First-principles data

We ran PBEsol on the Pb<sub>Zn</sub> defect (site 1 of 2) in 4H-zinc monosulfide (substitution level 1/16) and found that its energy of substitution is 2.14 eV.
We ran PET-OMAD-S (machine-learned potential) on the Re<sub>In</sub> defect in chalcopyrite silver indium disulfide (No. 122) (substitution level 1/8) and found that its energy of substitution is 3.21 eV.
We ran rVV10 on the Te<sub>Se</sub> defect (site 1 of 2) in monoclinic NbSe<sub>2</sub>Br<sub>2</sub> (No. 12) (substitution level 1/20) and found that its energy of substitution is 0.46 eV.
When Sc substituting for Nb in Ta2NbW5 (P-4m2) (1 in 4) is calculated with PET-OMat-S (machine-learned potential), the energy of substitution is 0.95 eV.
When Bi substituting for Te in AgGaSTe (I212121) (1 in 8) is calculated with PET-OMAD-S+D3(BJ) (machine-learned potential), the energy of substitution is 1.11 eV.
When Zr substituting for Ca in Sr2Ca6Ir (Fm-3m) (1 in 24) is calculated with r²SCAN+SOC (remark: doubtful: it includes the strain energy of another functional's geometry), the energy of substitution is 1.06 eV.
We ran MACE-MPA-0 (machine-learned potential) on the Tl<sub>Sn</sub> defect in tetragonal Sn<sub>2</sub>TiO<sub>4</sub> (No. 135) (substitution level 1/8) and found that its energy of substitution is 0.76 eV.
When the Cu<sub>Ni</sub> defect in tetragonal Ru<sub>2</sub>PtNiAl<sub>4</sub> (No. 123) (substitution level 1/4) is calculated with PET-OMat-S (machine-learned potential), the energy of substitution is 0.60 eV.
When the Ni<sub>Pd</sub> defect in tetragonal Y<sub>2</sub>Pd<sub>2</sub>In (No. 127) (substitution level 1/12) is calculated with r²SCAN+rVV10, the energy of substitution is 1.11 eV.
We ran r²SCAN+rVV10 on the Ni<sub>Rh</sub> defect in tetragonal LaRhC<sub>2</sub> (No. 76) (substitution level 1/8) and found that its energy of substitution is 0.29 eV.
When the Ag<sub>Ta</sub> defect in rock-salt tantalum(IV) carbide (substitution level 1/27) is calculated with HSE06, the energy of substitution is 6.02 eV.
When N substituting for O in BaIn2O4 (I41/amd) (1 in 16) is calculated with PBEsol, the energy of substitution is 4.74 eV.
When the Li<sub>Mg</sub> defect (4-fold site) in hexagonal ordered Mg<sub>2.5</sub>Zn<sub>0.5</sub>Ga (No. 194) (substitution level 1/30) is calculated with HSE06 (remark: doubtful), the energy of substitution is -0.23 eV.
When the Mo<sub>Ti</sub> defect in tetragonal TiRu<sub>2</sub>NiAl<sub>2</sub> (No. 99) (substitution level 1/4) is calculated with r²SCAN, the energy of substitution is 1.98 eV.
We ran LDA on Ge substituting for As (7-fold site) in CaAs2 (Pnma) (1 in 16) (remark: doubtful: it includes the strain energy of another functional's geometry) and found that its energy of substitution is 0.54 eV.
When the Na<sub>Sn</sub> defect in rhombohedral SnSb<sub>2</sub>Te<sub>4</sub> (No. 166) (substitution level 1/4) is calculated with rVV10, the energy of substitution is -0.77 eV.
We ran r²SCAN on the As<sub>P</sub> defect (next to 3 Al and 1 Ga) in triclinic Ga<sub>2</sub>AlPSb<sub>2</sub> (No. 1) (substitution level 1/6) and found that its energy of substitution is 0.00 eV.
We ran WC on the Pb<sub>In</sub> defect (6-fold site) in rhombohedral In<sub>3</sub>Bi<sub>3</sub>S<sub>8</sub> (No. 166) (substitution level 1/6) (remark: doubtful: it includes the strain energy of another functional's geometry) and found that its energy of substitution is -0.12 eV.
When the Pd<sub>Rh</sub> defect in tetragonal NbRhPtCu (No. 119) (substitution level 1/8) is calculated with MACE-MPA-0 (machine-learned potential), the energy of substitution is 0.24 eV.
We ran HSE06 on the O<sub>N</sub> defect (next to 5 Ti and 1 V) in monoclinic Ti<sub>5</sub>VC<sub>3</sub>N<sub>3</sub> (No. 6) (substitution level 1/6) and found that its energy of substitution is -1.89 eV.
We ran r²SCAN+rVV10 on the Cl<sub>S</sub> defect (next to 1 Li) in monoclinic Li<sub>2</sub>ThTl<sub>2</sub>S<sub>4</sub> (No. 12) (substitution level 1/16) (remark: doubtful: it includes the strain energy of another functional's geometry) and found that its energy of substitution is 0.57 eV.
We ran PBEsol on C substituting for P (site 2 of 2) in Nb2AsP (C2) (1 in 9) and found that its energy of substitution is 2.88 eV.
When the Ge<sub>Ga</sub> defect (site 3 of 5) in triclinic Rh<sub>3</sub>Ga<sub>5</sub> (No. 2) (substitution level 1/20) is calculated with PBEsol, the energy of substitution is 0.34 eV.
When the Nb<sub>Ta</sub> defect (11-fold site) in triclinic Ta<sub>5</sub>Cu<sub>4</sub>Ge<sub>4</sub> (No. 2) (substitution level 1/10) is calculated with r²SCAN+SOC (remark: doubtful: it includes the strain energy of another functional's geometry), the energy of substitution is -0.31 eV.
We ran PBEsol on Sc substituting for Nb in β-Nb2C (P-31m) (1 in 18) and found that its energy of substitution is 0.54 eV.
We ran HSE06 on Mg substituting for Si in β-Sr2SiO4 (P21/c) (1 in 4) and found that its energy of substitution is 7.69 eV.
We ran PET-MAD-S 1.6 (machine-learned potential) on the Ti<sub>Ir</sub> defect in rutile-type iridium(IV) oxide (substitution level 1/8) and found that its energy of substitution is -6.40 eV.
When the Hf<sub>Ca</sub> defect in infinite-layer CaCuO<sub>2</sub> (substitution level 1/8) is calculated with HSE06 (remark: doubtful), the energy of substitution is -2.31 eV.
When the Zn<sub>Al</sub> defect (10-fold site) in orthorhombic Nb<sub>2</sub>Al<sub>3</sub> (No. 43) (substitution level 1/18) is calculated with MACE-MPA-0 (machine-learned potential), the energy of substitution is 0.35 eV.
We ran HSE06 on Au substituting for Cu (Au(Cu)) in orthorhombic CuMgO₂ (Cmme, orthorhombic) (1/8 substitution) (remark: doubtful: the cells may differ in a second way, such as a distortion that only some of them made, so their differences needn't come from the stated change) and found that its energy of substitution is 2.04 eV.
When the Li<sub>Nb</sub> defect in 1T-niobium(IV) sulfide (No. 164) (substitution level 1/9) is calculated with BEEF-vdW, the energy of substitution is 1.15 eV.
We ran PBEsol on the In<sub>Si</sub> defect in orthorhombic Sc<sub>7</sub>Si<sub>2</sub>Te<sub>2</sub> (No. 44) (substitution level 1/6) and found that its energy of substitution is 1.18 eV.